Simulation summary

Within PET-OMAD-S (machine-learned potential), Sn2Ge3Se5 [C2/m] (+1% biaxial strain in the (001) plane) is found to have an E_strain of 1.459 meV per atom and an average in-plane normal stress (+ tensile, − compressive) of 0.998 GPa.
A sheet of MnPSe3 was studied in LDA, where its mean density of states in a window of roughly ±0.2 eV centred on EF equals 0.699 states/eV per atom, its DOS spin polarization near EF equals -55.77 % and its maximum spin magnetic moment on a single atom equals 1.722 μB.